{"compound": "CHfN2Ti2", "space_group": "P-3m1", "system": "V_C^{0}, 24 atoms per supercell, pure elements as reference", "method": "PBEsol", "remark": "doubtful: it includes the strain energy of another functional's geometry", "formation energy [eV]": 1.3}
{"compound": "fcc Co", "system": "(110)-oriented surface, 6.2 Å thick film", "method": "PBE", "magnetic moment [μB per atom]": 1.7}
{"compound": "CdSSe2TeZn3", "space_group": "Cmm2", "method": "PBE", "volume [Å³ per atom]": 26}
{"compound": "CN2Ti3", "space_group": "P-3m1", "system": "(10-10)-oriented surface, 7.9 Å thick film", "method": "PET-MAD-S 1.6 (machine-learned potential)", "surface energy [J/m²]": 3.4}
{"compound": "SeTe3TiZr", "system": "2D sheet", "method": "PBE", "mean distance to the nearest neighbour [Å]": 2.710, "height between the outermost atoms [Å]": 3.664, "lattice constant a [Å]": 3.803, "lattice constant b [Å]": 6.638, "mean distance from Se to its 3 nearest neighbours [Å]": 2.600, "mean distance from Te to its 3 nearest neighbours [Å]": 2.864}
{"compound": "In3Lu", "space_group": "Pm-3m", "method": "LDA", "density of states within about 0.2 eV of the Fermi level [states/eV per atom]": 0.415}
{"compound": "Ba3SrMo4O16", "space_group": "P1", "system": "F substituting for O (site 16 of 16), 1 in 32", "method": "r2SCAN+rVV10", "net spin moment of the cell [μB]": 1, "largest spin moment on one atom [μB]": 0.404}
{"compound": "Mo4S6SeTe", "system": "2D sheet", "method": "RPBE", "remark": "doubtful", "ionization energy [eV]": 5.3}
{"compound": "WP2", "space_group": "Cmc21", "system": "neutral P vacancy (4-fold site), 36-atom cell", "method": "r²SCAN", "density of states within about 0.4 eV of the Fermi level [states/eV per atom]": 0.293}
{"compound": "C2SiTi", "space_group": "P3m1", "system": "Fe_Si (site 4 of 4), 1 in every 12 substituted", "method": "PBE", "remark": "doubtful", "substitution energy [eV]": 2.8}
{"compound": "Co5Fe2", "space_group": "C2/m", "method": "EAM (force field)", "bulk modulus [GPa]": 160}
{"compound": "MoTe8Zr", "space_group": "P422", "method": "PET-OMAD-S (machine-learned potential)", "remark": "without LO-TO splitting", "highest zone-center phonon [cm⁻¹]": 217}